Calculated properties

In3CuP2S2 in P-4m2, #115 by r2SCAN+rVV10 => lattice thermal conductivity along a at 300 K by the Boltzmann equation in r2SCAN 9.85 W/(m K), lattice thermal conductivity along b at 300 K by the Boltzmann equation in r2SCAN 9.85 W/(m K), lattice thermal conductivity along c at 300 K by the Boltzmann equation in r2SCAN 7.50 W/(m K), free path beyond which half of the heat is carried at 300 K by the Boltzmann equation in r2SCAN 151.9 nm, mean lattice thermal conductivity with one isotope of each element at 300 K by the Boltzmann equation in r2SCAN 9.10 W/(m K), share of the heat-carrying phonons' scattering that is by four-phonon collisions at 300 K by the Boltzmann equation in r2SCAN 18.9 %
CdMg3Se4 in P-43m, #215 by r2SCAN+rVV10 => lattice thermal conductivity along a at 300 K by the Boltzmann equation in r2SCAN 8.50 W/(m K), lattice thermal conductivity along b at 300 K by the Boltzmann equation in r2SCAN 8.50 W/(m K), lattice thermal conductivity along c at 300 K by the Boltzmann equation in r2SCAN 8.50 W/(m K), free path beyond which half of the heat is carried at 300 K by the Boltzmann equation in r2SCAN 92.7 nm, mean lattice thermal conductivity with one isotope of each element at 300 K by the Boltzmann equation in r2SCAN 8.86 W/(m K), share of the heat-carrying phonons' scattering that is by four-phonon collisions at 300 K by the Boltzmann equation in r2SCAN 17.0 %
CdSiAsP in I212121, #24 by r2SCAN+rVV10 => lattice thermal conductivity along a at 300 K by the Boltzmann equation in r2SCAN 9.14 W/(m K), lattice thermal conductivity along b at 300 K by the Boltzmann equation in r2SCAN 8.86 W/(m K), lattice thermal conductivity along c at 300 K by the Boltzmann equation in r2SCAN 8.21 W/(m K), free path beyond which half of the heat is carried at 300 K by the Boltzmann equation in r2SCAN 302.6 nm, mean lattice thermal conductivity with one isotope of each element at 300 K by the Boltzmann equation in r2SCAN 8.89 W/(m K), share of the heat-carrying phonons' scattering that is by four-phonon collisions at 300 K by the Boltzmann equation in r2SCAN 12.0 %
CuAlSeS in I212121 by r²SCAN => lattice thermal conductivity along a at 300 K by the Boltzmann equation in r2SCAN 5.19 W/(m K), lattice thermal conductivity along b at 300 K by the Boltzmann equation in r2SCAN 5.00 W/(m K), lattice thermal conductivity along c at 300 K by the Boltzmann equation in r2SCAN 5.11 W/(m K), free path beyond which half of the heat is carried at 300 K by the Boltzmann equation in r2SCAN 144.5 nm, mean lattice thermal conductivity with one isotope of each element at 300 K by the Boltzmann equation in r2SCAN 5.13 W/(m K), share of the heat-carrying phonons' scattering that is by four-phonon collisions at 300 K by the Boltzmann equation in r2SCAN 13.8 %
brownmillerite-type Al2Ca2O5 by r²SCAN => lattice thermal conductivity along a at 300 K by the Boltzmann equation in r2SCAN 4.70 W/(m K), lattice thermal conductivity along b at 300 K by the Boltzmann equation in r2SCAN 5.43 W/(m K), lattice thermal conductivity along c at 300 K by the Boltzmann equation in r2SCAN 6.24 W/(m K), free path beyond which half of the heat is carried at 300 K by the Boltzmann equation in r2SCAN 33.1 nm, mean lattice thermal conductivity with one isotope of each element at 300 K by the Boltzmann equation in r2SCAN 5.47 W/(m K), share of the heat-carrying phonons' scattering that is by four-phonon collisions at 300 K by the Boltzmann equation in r2SCAN 10.2 %
InSbSe3 in P21/m, #11 by r2SCAN+rVV10 => lattice thermal conductivity along a at 300 K by the Boltzmann equation in r2SCAN 0.83 W/(m K), lattice thermal conductivity along b at 300 K by the Boltzmann equation in r2SCAN 1.35 W/(m K), lattice thermal conductivity along c at 300 K by the Boltzmann equation in r2SCAN 0.92 W/(m K), free path beyond which half of the heat is carried at 300 K by the Boltzmann equation in r2SCAN 13.0 nm, mean lattice thermal conductivity with one isotope of each element at 300 K by the Boltzmann equation in r2SCAN 1.03 W/(m K), share of the heat-carrying phonons' scattering that is by four-phonon collisions at 300 K by the Boltzmann equation in r2SCAN 9.0 %
Ga2Cu2Te3S in C2, #5 by r2SCAN+rVV10 => lattice thermal conductivity along a at 300 K by the Boltzmann equation in r2SCAN 8.38 W/(m K), lattice thermal conductivity along b at 300 K by the Boltzmann equation in r2SCAN 8.08 W/(m K), lattice thermal conductivity along c at 300 K by the Boltzmann equation in r2SCAN 7.91 W/(m K), free path beyond which half of the heat is carried at 300 K by the Boltzmann equation in r2SCAN 121.5 nm, mean lattice thermal conductivity with one isotope of each element at 300 K by the Boltzmann equation in r2SCAN 8.26 W/(m K), share of the heat-carrying phonons' scattering that is by four-phonon collisions in r2SCAN with dispersion forces at 300 K 13.8 %
InCuLa2Se5 in Pnma, #62 by r²SCAN => lattice thermal conductivity along a at 300 K by the Boltzmann equation in r2SCAN 0.75 W/(m K), lattice thermal conductivity along b at 300 K by the Boltzmann equation in r2SCAN 1.37 W/(m K), lattice thermal conductivity along c at 300 K by the Boltzmann equation in r2SCAN 0.69 W/(m K), free path beyond which half of the heat is carried at 300 K by the Boltzmann equation in r2SCAN 11.2 nm, mean lattice thermal conductivity with one isotope of each element at 300 K by the Boltzmann equation in r2SCAN 0.94 W/(m K), share of the heat-carrying phonons' scattering that is by four-phonon collisions at 300 K by the Boltzmann equation in r2SCAN 12.6 %
Ga2Pb2Ca3SiO12 in I41/acd, #142 by r²SCAN => lattice thermal conductivity along a at 300 K by the Boltzmann equation in r2SCAN 3.51 W/(m K), lattice thermal conductivity along b at 300 K by the Boltzmann equation in r2SCAN 3.51 W/(m K), lattice thermal conductivity along c at 300 K by the Boltzmann equation in r2SCAN 4.20 W/(m K), free path beyond which half of the heat is carried at 300 K by the Boltzmann equation in r2SCAN 55.5 nm, mean lattice thermal conductivity with one isotope of each element at 300 K by the Boltzmann equation in r2SCAN 3.76 W/(m K), share of the heat-carrying phonons' scattering that is by four-phonon collisions at 300 K by the Boltzmann equation in r2SCAN 4.6 %
Mg2SnSiP4 in I-4 by r2SCAN+rVV10 => lattice thermal conductivity along a at 300 K by the Boltzmann equation in r2SCAN 16.61 W/(m K), lattice thermal conductivity along b at 300 K by the Boltzmann equation in r2SCAN 16.61 W/(m K), lattice thermal conductivity along c at 300 K by the Boltzmann equation in r2SCAN 16.03 W/(m K), free path beyond which half of the heat is carried at 300 K by the Boltzmann equation in r2SCAN 216.1 nm, mean lattice thermal conductivity with one isotope of each element at 300 K by the Boltzmann equation in r2SCAN 17.17 W/(m K), share of the heat-carrying phonons' scattering that is by four-phonon collisions in r2SCAN with dispersion forces at 300 K 6.13 %
ZnSrBr4 in I41/a, #88 by r²SCAN => lattice thermal conductivity along a at 300 K by the Boltzmann equation in r2SCAN 0.91 W/(m K), lattice thermal conductivity along b at 300 K by the Boltzmann equation in r2SCAN 0.91 W/(m K), lattice thermal conductivity along c at 300 K by the Boltzmann equation in r2SCAN 0.60 W/(m K), free path beyond which half of the heat is carried at 300 K by the Boltzmann equation in r2SCAN 9.2 nm, mean lattice thermal conductivity with one isotope of each element at 300 K by the Boltzmann equation in r2SCAN 0.81 W/(m K), share of the heat-carrying phonons' scattering that is by four-phonon collisions at 300 K by the Boltzmann equation in r2SCAN 13.9 %
Al5Sb3Te3 in Pmm2, #25 by r²SCAN => lattice thermal conductivity along a at 300 K by the Boltzmann equation in r2SCAN 13.72 W/(m K), lattice thermal conductivity along b at 300 K by the Boltzmann equation in r2SCAN 5.40 W/(m K), lattice thermal conductivity along c at 300 K by the Boltzmann equation in r2SCAN 7.32 W/(m K), free path beyond which half of the heat is carried at 300 K by the Boltzmann equation in r2SCAN 59.4 nm, mean lattice thermal conductivity with one isotope of each element at 300 K by the Boltzmann equation in r2SCAN 9.25 W/(m K), share of the heat-carrying phonons' scattering that is by four-phonon collisions at 300 K by the Boltzmann equation in r2SCAN 17.0 %
AlInN2 in Pmc21, #26 by r²SCAN => lattice thermal conductivity along a at 300 K by the Boltzmann equation in r2SCAN 97.33 W/(m K), lattice thermal conductivity along b at 300 K by the Boltzmann equation in r2SCAN 62.57 W/(m K), lattice thermal conductivity along c at 300 K by the Boltzmann equation in r2SCAN 65.95 W/(m K), free path beyond which half of the heat is carried at 300 K by the Boltzmann equation in r2SCAN 421.2 nm, mean lattice thermal conductivity with one isotope of each element at 300 K by the Boltzmann equation in r2SCAN 75.77 W/(m K), share of the heat-carrying phonons' scattering that is by four-phonon collisions at 300 K by the Boltzmann equation in r2SCAN 4.0 %
GaPrTe2 in P21/m, #11 by r2SCAN+rVV10 => lattice thermal conductivity along a at 300 K by the Boltzmann equation in r2SCAN 1.15 W/(m K), lattice thermal conductivity along b at 300 K by the Boltzmann equation in r2SCAN 1.04 W/(m K), lattice thermal conductivity along c at 300 K by the Boltzmann equation in r2SCAN 1.22 W/(m K), free path beyond which half of the heat is carried at 300 K by the Boltzmann equation in r2SCAN 32.9 nm, mean lattice thermal conductivity with one isotope of each element at 300 K by the Boltzmann equation in r2SCAN 1.14 W/(m K), share of the heat-carrying phonons' scattering that is by four-phonon collisions at 300 K by the Boltzmann equation in r2SCAN 22.1 %
SnP2Se3S3 in R3, #146 by r2SCAN+rVV10 => lattice thermal conductivity along a at 300 K by the Boltzmann equation in r2SCAN 4.37 W/(m K), lattice thermal conductivity along b at 300 K by the Boltzmann equation in r2SCAN 4.37 W/(m K), lattice thermal conductivity along c at 300 K by the Boltzmann equation in r2SCAN 1.21 W/(m K), free path beyond which half of the heat is carried at 300 K by the Boltzmann equation in r2SCAN 71.0 nm, mean lattice thermal conductivity with one isotope of each element at 300 K by the Boltzmann equation in r2SCAN 3.37 W/(m K), share of the heat-carrying phonons' scattering that is by four-phonon collisions at 300 K by the Boltzmann equation in r2SCAN 8.4 %
MgP4 in P21/c, #14 by r²SCAN => lattice thermal conductivity along a at 300 K by the Boltzmann equation in r2SCAN 6.73 W/(m K), lattice thermal conductivity along b at 300 K by the Boltzmann equation in r2SCAN 7.76 W/(m K), lattice thermal conductivity along c at 300 K by the Boltzmann equation in r2SCAN 8.83 W/(m K), free path beyond which half of the heat is carried at 300 K by the Boltzmann equation in r2SCAN 48.1 nm, mean lattice thermal conductivity with one isotope of each element at 300 K by the Boltzmann equation in r2SCAN 7.73 W/(m K), share of the heat-carrying phonons' scattering that is by four-phonon collisions at 300 K by the Boltzmann equation in r2SCAN 10.0 %